Relaxed structures from a DFT study of Ge on B's site at the As core of the 90° Shockley partial in BAs (F-43m)

They can include metastable forms and reference structures, such as a clean host or a free molecule. Learned potentials proposed many of the starting structures, and made any amorphous part.

The host after the guest has left (288 As and 288 B atoms), relaxed in r2SCAN:
576
Lattice="16.5858 -16.6472 0.0114 18.557 16.6472 -0.0169 0 0 13.5337" pbc="T T T"
As 17.326 -14.206 0.025
B 19.241 -13.495 0.024
As 13.262 -11.472 0.012
As 19.148 -11.42 0.016
B 15.219 -10.754 0.015
B 21.067 -10.699 0.01
As 9.273 -8.701 0.012
As 15.193 -8.668 0.012
As 21.04 -8.641 0.007
B 17.153 -7.971 0.012
As 17.178 -5.891 0.012
As 22.994 -5.903 0.001
B 7.263 -5.174 0.008
B 13.26 -5.185 0.008
B 19.142 -5.198 0.009
B 24.936 -5.249 0.011
As 24.987 -3.197 0.018
As 30.665 -3.242 0.007
As 7.197 -3.079 0.002
As 13.343 -3.094 0.009
As 19.229 -3.122 0.011
B 26.92 -2.574 0.049
B 3.227 -2.429 0.025
B 15.355 -2.42 0.01
B 21.194 -2.431 0.007
As 21.366 -0.354 0.008
As 15.572 -0.342 0.023
B 17.553 0.348 0.009
B 1.008 0.353 0.04
As 29.949 2.309 0
As 17.785 2.424 0.011
As 23.671 2.394 0.013
As 6.49 2.491 0.006
As 12.064 2.552 0.021
B 25.728 3.043 0.032
B 19.768 3.12 0.011
B 31.901 3.094 0
B 13.999 3.174 0.008
As 25.808 5.141 0.018
As 14.077 5.227 0.005
As 19.882 5.197 0.008
B 27.811 5.813 0.002
B 16.021 5.899 0.004
B 21.862 5.882 0.011
As 16.057 7.961 0.004
As 21.903 7.967 0.006
B 12.196 8.637 0.007
B 17.999 8.658 0.002
B 23.873 8.657 0.008
As 12.191 10.678 0.016
As 17.984 10.73 0
As 23.862 10.754 0.002
B 14.12 11.362 0
B 19.923 11.432 0.001
As 19.848 13.51 0.002
B 15.96 14.169 -0.004
As 27.114 -0.551 0.132
As 3.001 -0.335 0.069
B 6.748 0.394 0.077
B 11.606 0.567 0.296
B 9.951 0.563 0.992
As 9.323 2.542 1.526
B 10.282 -5.133 1.649
As 10.309 -3.011 1.589
As 29.495 -0.527 1.607
B 7.363 5.974 1.642
As 14.392 -14.229 1.705
B 16.324 -13.508 1.711
As 16.226 -11.434 1.706
As 22.038 -11.39 1.692
B 12.241 -10.802 1.703
B 18.164 -10.733 1.705
As 12.229 -8.687 1.696
As 18.132 -8.658 1.702
As 23.933 -8.638 1.675
B 8.287 -7.975 1.706
B 14.203 -7.979 1.705
B 20.075 -7.959 1.699
B 25.878 -7.992 1.69
As 25.882 -5.959 1.695
As 14.227 -5.882 1.705
As 20.097 -5.892 1.7
As 8.293 -5.846 1.694
B 27.814 -5.298 1.729
B 16.209 -5.199 1.705
B 22.046 -5.211 1.694
As 27.812 -3.26 1.746
As 4.252 -3.101 1.718
As 16.295 -3.116 1.71
As 22.119 -3.142 1.695
B 29.722 -2.557 1.694
B 24.069 -2.48 1.702
B 6.21 -2.366 1.728
B 12.388 -2.359 1.683
B 18.282 -2.427 1.705
As 24.21 -0.394 1.677
As 18.458 -0.349 1.711
B 20.436 0.347 1.698
B 33.247 0.336 1.689
B 14.693 0.36 1.729
As 26.709 2.291 1.728
As 14.897 2.438 1.702
As 20.713 2.419 1.707
As 3.64 2.458 1.709
B 28.849 2.943 1.691
B 16.856 3.122 1.704
B 22.735 3.097 1.715
B 5.52 3.198 1.688
B 11.177 3.303 1.683
As 28.813 5.09 1.689
As 16.963 5.196 1.698
As 22.838 5.182 1.707
As 11.202 5.31 1.689
B 24.84 5.845 1.717
B 13.142 5.932 1.694
B 18.923 5.891 1.699
As 13.161 7.971 1.697
As 18.967 7.968 1.696
As 24.87 7.959 1.703
B 15.097 8.648 1.696
B 20.925 8.665 1.697
As 15.083 10.702 1.696
As 20.915 10.749 1.695
B 17.005 11.415 1.692
B 22.87 11.457 1.695
As 16.933 13.485 1.688
B 18.845 14.198 1.692
As 18.63 16.291 1.699
As 12.73 -0.284 1.767
B 26.195 0.245 1.809
B 3.975 0.377 1.771
As 6.039 -0.265 1.867
As 9.849 -0.237 3.026
B 8.351 3.28 3.249
B 9.407 -2.303 3.29
B 30.321 0.291 3.327
As 8.328 5.305 3.313
As 17.325 -14.205 3.405
B 19.239 -13.491 3.406
As 13.274 -11.459 3.394
As 19.146 -11.422 3.397
B 15.228 -10.75 3.397
B 21.068 -10.717 3.39
As 9.276 -8.695 3.394
As 15.198 -8.665 3.394
As 21.036 -8.657 3.389
B 11.246 -7.965 3.384
B 17.156 -7.971 3.394
B 22.97 -7.973 3.375
As 17.181 -5.892 3.394
As 22.977 -5.93 3.383
As 11.258 -5.843 3.368
B 24.92 -5.305 3.382
B 13.251 -5.167 3.398
B 19.142 -5.201 3.392
B 7.314 -5.115 3.396
As 24.939 -3.282 3.385
As 30.653 -3.209 3.396
As 13.311 -3.069 3.407
As 19.228 -3.127 3.392
As 7.305 -2.976 3.391
B 3.21 -2.431 3.401
B 15.34 -2.412 3.408
B 21.191 -2.441 3.389
As 21.349 -0.363 3.383
As 32.324 -0.382 3.366
As 2.98 -0.337 3.416
As 15.547 -0.335 3.448
B 17.547 0.35 3.424
B 23.304 0.302 3.359
B 1.005 0.355 3.397
B 11.789 0.392 3.444
As 17.786 2.425 3.4
As 23.701 2.365 3.412
As 29.968 2.36 3.371
As 12.025 2.482 3.371
As 6.468 2.559 3.394
B 25.805 2.993 3.445
B 13.973 3.138 3.39
B 19.771 3.12 3.397
B 31.921 3.108 3.376
As 25.833 5.118 3.419
As 14.063 5.206 3.385
As 19.886 5.199 3.392
B 27.832 5.822 3.389
B 16.012 5.885 3.388
B 21.868 5.888 3.393
B 10.25 5.972 3.373
As 10.253 8 3.381
As 16.051 7.951 3.385
As 21.912 7.978 3.388
B 12.198 8.642 3.389
B 17.993 8.653 3.386
B 23.888 8.678 3.389
As 12.194 10.679 3.398
As 17.98 10.727 3.383
As 23.89 10.788 3.383
B 14.114 11.382 3.39
B 19.917 11.429 3.384
As 19.839 13.506 3.381
B 15.957 14.179 3.378
B 26.845 -2.595 3.461
As 26.559 -0.589 3.694
B 6.927 0.564 3.69
B 8.572 0.556 4.399
As 24.261 -0.545 4.936
As 9.19 2.526 4.927
As 10.296 -3.01 5.039
As 29.516 -0.414 5.046
B 7.369 5.961 5.03
As 14.39 -14.226 5.093
B 16.323 -13.511 5.097
As 16.225 -11.435 5.092
As 22.034 -11.383 5.091
B 12.273 -10.762 5.087
B 18.164 -10.736 5.091
As 12.248 -8.664 5.078
As 18.13 -8.662 5.087
As 23.935 -8.643 5.064
B 8.289 -7.977 5.088
B 14.216 -7.967 5.085
B 20.072 -7.968 5.082
B 25.875 -7.98 5.082
As 8.294 -5.852 5.084
As 14.238 -5.877 5.084
As 20.091 -5.903 5.083
As 25.878 -5.946 5.088
B 27.819 -5.305 5.102
B 16.218 -5.197 5.087
B 22.036 -5.231 5.077
B 10.276 -5.134 5.065
As 27.81 -3.273 5.122
As 22.096 -3.177 5.079
As 4.232 -3.117 5.084
As 16.309 -3.117 5.089
B 24.04 -2.562 5.069
B 29.679 -2.511 5.075
B 6.17 -2.369 5.081
B 12.34 -2.354 5.121
B 18.297 -2.426 5.088
As 18.495 -0.35 5.099
B 20.475 0.346 5.086
B 33.254 0.339 5.064
B 3.855 0.374 5.122
As 26.978 2.336 5.13
As 14.88 2.438 5.092
As 20.724 2.42 5.086
As 3.633 2.464 5.09
B 16.849 3.117 5.087
B 22.742 3.097 5.085
B 28.952 3.068 5.087
B 5.522 3.217 5.09
B 11.127 3.178 5.059
As 11.175 5.241 5.061
As 16.96 5.194 5.081
As 22.842 5.182 5.083
As 28.872 5.158 5.078
B 13.122 5.898 5.075
B 18.921 5.888 5.081
B 24.842 5.854 5.089
As 13.15 7.95 5.076
As 18.966 7.966 5.077
As 24.87 7.963 5.08
B 15.091 8.635 5.074
B 20.923 8.661 5.078
As 15.082 10.692 5.071
As 20.911 10.744 5.074
B 17.004 11.414 5.073
B 22.864 11.447 5.073
As 16.936 13.488 5.069
B 18.852 14.199 5.074
As 18.651 16.294 5.073
As 5.804 -0.284 5.171
As 12.497 -0.262 5.243
B 27.548 0.291 5.234
B 14.573 0.366 5.151
As 8.677 -0.265 6.403
B 9.146 -2.332 6.665
As 21.446 -0.369 6.743
B 23.495 0.307 6.733
B 30.413 0.281 6.739
As 23.746 2.377 6.747
B 8.347 3.259 6.66
As 8.319 5.29 6.717
As 17.325 -14.206 6.794
B 19.24 -13.494 6.792
As 13.276 -11.455 6.784
As 19.148 -11.42 6.784
B 15.23 -10.746 6.786
B 21.067 -10.699 6.778
As 9.28 -8.69 6.782
As 15.199 -8.66 6.781
As 21.04 -8.642 6.776
B 11.252 -7.973 6.768
B 17.158 -7.968 6.781
B 22.977 -7.955 6.76
As 11.272 -5.862 6.751
As 17.183 -5.887 6.781
As 22.993 -5.905 6.77
B 7.264 -5.174 6.775
B 13.264 -5.181 6.776
B 19.147 -5.198 6.778
B 24.938 -5.25 6.782
As 24.979 -3.199 6.79
As 30.656 -3.225 6.754
As 7.198 -3.078 6.769
As 13.346 -3.091 6.777
As 19.237 -3.122 6.781
B 26.923 -2.588 6.833
B 3.228 -2.427 6.791
B 15.359 -2.419 6.78
B 21.211 -2.44 6.774
As 32.365 -0.381 6.758
As 3.003 -0.334 6.833
As 15.578 -0.341 6.794
B 17.563 0.348 6.781
B 1.01 0.354 6.804
B 6.748 0.395 6.844
As 17.788 2.423 6.777
As 29.985 2.353 6.784
As 6.489 2.492 6.773
As 12.062 2.553 6.789
B 25.819 3.014 6.779
B 19.772 3.118 6.773
B 31.928 3.111 6.779
B 13.997 3.175 6.775
As 25.841 5.131 6.768
As 14.076 5.227 6.771
As 19.884 5.196 6.772
B 27.836 5.83 6.769
B 16.019 5.899 6.77
B 21.864 5.881 6.77
B 10.248 5.952 6.75
As 10.251 7.988 6.757
As 16.057 7.959 6.767
As 21.904 7.967 6.769
B 12.197 8.632 6.768
B 17.998 8.659 6.767
B 23.874 8.66 6.769
As 12.193 10.669 6.776
As 17.985 10.731 6.765
As 23.863 10.756 6.765
B 14.116 11.369 6.754
B 19.923 11.433 6.767
As 19.849 13.511 6.768
B 15.958 14.174 6.757
As 27.205 -0.582 7.052
B 11.604 0.567 7.063
B 9.95 0.563 7.76
As 9.322 2.542 8.294
As 23.933 -8.636 8.446
B 10.282 -5.132 8.417
As 10.309 -3.011 8.357
As 29.507 -0.563 8.368
B 22.754 3.089 8.449
B 7.362 5.975 8.411
As 14.395 -14.229 8.484
B 16.326 -13.508 8.485
As 16.227 -11.433 8.477
As 22.038 -11.389 8.46
B 12.244 -10.8 8.476
B 18.166 -10.731 8.475
As 12.231 -8.684 8.467
As 18.135 -8.656 8.471
B 8.289 -7.973 8.473
B 14.205 -7.978 8.474
B 20.079 -7.955 8.469
B 25.874 -7.987 8.462
As 25.879 -5.952 8.473
As 14.23 -5.88 8.474
As 20.104 -5.886 8.47
As 8.294 -5.845 8.462
B 27.822 -5.333 8.49
B 16.214 -5.197 8.474
B 22.056 -5.201 8.466
As 27.828 -3.315 8.519
As 4.252 -3.101 8.484
As 16.303 -3.113 8.478
As 22.139 -3.13 8.471
B 29.724 -2.592 8.454
B 24.095 -2.465 8.483
B 6.21 -2.366 8.495
B 12.388 -2.358 8.451
B 18.295 -2.425 8.473
As 18.496 -0.35 8.469
As 24.303 -0.39 8.486
As 12.73 -0.284 8.534
B 20.504 0.345 8.454
B 33.256 0.335 8.457
B 3.975 0.377 8.537
B 14.693 0.361 8.495
As 26.721 2.314 8.515
As 14.897 2.44 8.468
As 20.734 2.418 8.455
As 3.64 2.458 8.476
B 28.854 2.948 8.476
B 16.857 3.123 8.468
B 5.519 3.199 8.456
B 11.176 3.303 8.45
As 28.819 5.094 8.464
As 16.963 5.197 8.462
As 22.845 5.178 8.455
As 11.202 5.31 8.456
B 13.142 5.931 8.46
B 18.924 5.891 8.462
B 24.843 5.851 8.462
As 13.162 7.968 8.462
As 18.967 7.968 8.46
As 24.871 7.962 8.457
B 15.098 8.647 8.456
B 20.925 8.665 8.46
As 15.084 10.7 8.452
As 20.915 10.749 8.46
B 17.006 11.414 8.455
B 22.871 11.457 8.46
As 16.934 13.484 8.451
B 18.846 14.198 8.456
As 18.635 16.291 8.462
As 6.039 -0.265 8.633
B 26.259 0.27 8.608
As 9.848 -0.237 9.792
B 8.35 3.279 10.016
B 22.977 -7.956 10.145
As 11.256 -5.846 10.136
B 9.406 -2.303 10.057
As 32.327 -0.39 10.132
B 30.329 0.243 10.131
As 12.026 2.482 10.138
As 8.328 5.305 10.08
B 21.87 5.885 10.15
B 10.25 5.971 10.14
As 10.252 7.999 10.149
As 21.912 7.976 10.149
As 17.979 10.726 10.149
As 23.89 10.786 10.148
B 14.122 11.363 10.147
B 19.917 11.427 10.15
As 19.838 13.504 10.148
B 15.962 14.17 10.142
As 17.328 -14.205 10.175
B 19.242 -13.49 10.175
As 13.261 -11.477 10.167
As 19.148 -11.419 10.166
B 15.219 -10.757 10.168
B 21.071 -10.711 10.159
As 9.273 -8.7 10.164
As 15.195 -8.671 10.163
As 21.043 -8.648 10.157
B 11.241 -7.97 10.153
B 17.155 -7.972 10.163
As 17.184 -5.891 10.162
As 22.995 -5.905 10.155
B 24.934 -5.251 10.163
B 13.25 -5.169 10.165
B 19.148 -5.195 10.161
B 7.313 -5.115 10.163
As 24.991 -3.201 10.174
As 30.669 -3.238 10.158
As 13.312 -3.069 10.174
As 19.241 -3.119 10.163
As 7.304 -2.976 10.158
B 26.913 -2.57 10.205
B 3.21 -2.432 10.167
B 15.341 -2.412 10.172
B 21.209 -2.426 10.161
As 21.399 -0.351 10.161
As 2.98 -0.338 10.183
As 15.553 -0.335 10.207
B 17.559 0.35 10.178
B 23.372 0.331 10.164
B 1.006 0.354 10.164
B 11.789 0.393 10.21
As 29.935 2.308 10.159
As 17.791 2.425 10.159
As 23.682 2.397 10.163
As 6.467 2.559 10.161
B 13.974 3.139 10.157
B 19.778 3.118 10.152
B 25.735 3.055 10.189
B 31.897 3.086 10.156
As 25.81 5.148 10.168
As 14.064 5.207 10.152
As 19.888 5.198 10.152
B 27.815 5.815 10.155
B 16.013 5.887 10.153
As 16.051 7.953 10.15
B 12.201 8.633 10.157
B 17.994 8.653 10.151
B 23.888 8.676 10.151
As 12.199 10.664 10.167
As 27.13 -0.538 10.295
B 6.926 0.563 10.457
B 8.571 0.555 11.166
As 9.191 2.525 11.694
As 12.227 -8.691 11.845
As 23.937 -8.641 11.83
B 20.077 -7.957 11.849
B 25.874 -7.977 11.847
As 14.23 -5.887 11.85
B 22.053 -5.199 11.847
B 10.274 -5.134 11.832
As 10.295 -3.011 11.806
B 29.73 -2.575 11.849
B 6.169 -2.369 11.848
As 29.507 -0.543 11.836
B 33.255 0.33 11.835
B 20.463 0.35 11.847
B 16.853 3.118 11.85
B 11.128 3.178 11.825
As 28.81 5.081 11.845
As 11.176 5.239 11.827
As 16.962 5.195 11.846
As 22.831 5.191 11.849
B 13.122 5.899 11.844
B 18.924 5.887 11.845
B 7.369 5.962 11.796
As 13.151 7.95 11.847
As 18.966 7.965 11.843
As 24.864 7.967 11.848
B 15.092 8.633 11.843
B 20.924 8.658 11.844
As 15.083 10.688 11.841
As 20.911 10.742 11.841
B 17.005 11.411 11.841
B 22.863 11.444 11.84
As 16.936 13.484 11.839
B 18.852 14.197 11.842
As 18.651 16.292 11.841
As 14.385 -14.236 11.861
B 16.32 -13.514 11.864
As 16.224 -11.437 11.859
As 22.035 -11.382 11.857
B 12.235 -10.808 11.854
B 18.164 -10.734 11.857
As 18.133 -8.657 11.854
B 8.284 -7.978 11.855
B 14.203 -7.983 11.852
As 8.292 -5.852 11.851
As 20.102 -5.887 11.851
As 25.88 -5.943 11.854
B 27.821 -5.314 11.869
B 16.213 -5.202 11.852
As 27.831 -3.29 11.884
As 4.231 -3.119 11.852
As 16.306 -3.12 11.854
As 22.134 -3.13 11.853
B 24.089 -2.463 11.861
B 12.339 -2.354 11.886
B 18.293 -2.426 11.852
As 24.273 -0.39 11.867
As 5.803 -0.284 11.938
As 18.491 -0.348 11.857
B 26.239 0.239 11.949
B 3.853 0.373 11.89
B 14.575 0.367 11.913
As 26.694 2.296 11.882
As 14.882 2.438 11.857
As 20.713 2.424 11.851
As 3.635 2.464 11.857
B 28.833 2.929 11.854
B 22.719 3.111 11.852
B 5.523 3.217 11.857
B 24.828 5.864 11.856
As 12.498 -0.262 12.007
As 8.678 -0.266 13.17
B 9.145 -2.333 13.431
B 8.347 3.259 13.426
B 11.244 -7.982 13.533
B 22.977 -7.954 13.524
As 11.269 -5.868 13.516
As 32.353 -0.39 13.523
B 23.333 0.328 13.527
B 30.398 0.251 13.506
As 8.32 5.289 13.482
B 10.249 5.951 13.516
As 10.252 7.985 13.521
